Computed values

| Crystal | Case | Method | Remark | Result |
|---|---|---|---|---|
| bare TiN(100) | (2,4-dimethylpentadienyl)(ethylcyclopentadienyl)ruthenium adsorbed on a full inhibitor layer of butanethiol (bound by BuSH → C4H9S* + ½ H2; 5.6 per nm²), 1.78 nm² cell, gas at 10 Pa | transition-state theory on r2SCAN+rVV10 | not checked against measurements; the reference layer relaxed to a lower form; with estimated vibrations | log10 of the equilibrium fractional coverage by the intact molecule at 250 °C, ignoring reactions -11.4 |
| clean Cu(111) surface | tris(dimethylamino)(methyl)silane adsorbed, 0.88 nm² cell, gas at 10 Pa | transition-state theory on r2SCAN+rVV10 | - | log10 of the equilibrium fractional coverage by the intact molecule at 250 °C, ignoring reactions -7.3 |
| SiOCH model surface of methylated a-SiO₂ (2.8 Si-CH₃/nm², 1.4 OH/nm²) | tricarbonyl(trimethylenemethane)ruthenium adsorbed on a full inhibitor layer of (dimethylamino)dimethyl(3,3,3-trifluoropropyl)silane (bound by SiMe2(C2H4CF3)(NMe2) + H* → SiC5H10F3* + C2H7N; 0.7 per nm²), 1.45 nm² cell, gas at 10 Pa | transition-state theory on HSE06-D3(BJ)//r2SCAN+rVV10 | not checked against measurements; one patch of a glass that a learned potential made; the slab may have a lower form; with estimated vibrations | log10 of the equilibrium fractional coverage by the intact molecule at 250 °C, ignoring reactions -8.4 |
| non-crystalline Al₂O₃ with 7.2 surface OH groups per square nanometer | MoO2Cl2 adsorbed on a full inhibitor layer of methanesulfonic acid (bound by MeSO3H + OH* → CH3SO3* + H2O; 3.6 per nm²), less one molecule per cell,, 1.11 nm² cell, gas at 10 Pa | transition-state theory on r2SCAN+rVV10 | not checked against measurements; one patch of a glass that a learned potential made; the slab has a lower form; with estimated vibrations | log10 of the equilibrium fractional coverage by the intact molecule at 400 °C, ignoring reactions -3.9 |
| amorphous Si₃N₄ with 4.3×10¹⁴ cm⁻² NH₂ and 4.3×10¹⁴ cm⁻² NH | (1-ethyl-1,4-cyclohexadiene)(ethylbenzene)ruthenium adsorbed on a full inhibitor layer of acetic acid (bound by AcOH + NH2* → C2H3O2* + NH3; 4.3 per nm²), less one molecule per cell,, 1.16 nm² cell, gas at 10 Pa | transition-state theory on r2SCAN+rVV10 | not checked against measurements; crowded by its periodic images; one patch of a glass that a learned potential made; the slab has a lower form; with estimated vibrations | log10 of the equilibrium fractional coverage by the intact molecule at 250 °C, ignoring reactions -6.2 |
| clean W(110) surface | WCl5 adsorbed on a full inhibitor layer of aniline (bound by aniline → C6H6N* + ½ H2; 2.0 per nm²), 1.48 nm² cell, gas at 10 Pa | transition-state theory on r2SCAN+rVV10 | not checked against measurements; the inhibitors move aside, over an unknown barrier; with estimated vibrations | log10 of the equilibrium fractional coverage by the intact molecule at 400 °C, ignoring reactions 0.0 |
| clean Ru(0001) surface | RuO4 adsorbed on a full inhibitor layer of hexanethiol (bound by HexSH → C6H13S* + ½ H2; 5.7 per nm²), 1.57 nm² cell, gas at 10 Pa | transition-state theory on optB88-vdW//r2SCAN+rVV10 | not checked against measurements; each molecule is taken to wait as the bound ion; the adsorbed precursor is ionized, so this holds only at about one per cell; with estimated vibrations | log10 of the equilibrium fractional coverage by the intact molecule at 250 °C, ignoring reactions -1.5 |
| non-crystalline HfO₂ with 6.7 surface OH groups per square nanometer | dimethylbis(methylcyclopentadienyl)hafnium adsorbed on a full inhibitor layer of bis(dimethylamino)dimethylsilane (bound by SiMe2(NMe2)2 + H* → SiC4H12N* + C2H7N; 1.7 per nm²), less one molecule per cell,, 1.19 nm² cell, gas at 10 Pa | transition-state theory on ωB97M-V//r2SCAN+rVV10 | not checked against measurements; one patch of a glass that a learned potential made; with estimated vibrations | log10 of the equilibrium fractional coverage by the intact molecule at 250 °C, ignoring reactions -1.5 |